Calculated properties

Calculations on the InGaVF6(0001) surface (#149) (terminated by half a layer of In, with 3 F beneath, from the bulk band edges) with HSE06 hybrid DFT yield an electron affinity of 1.7 eV.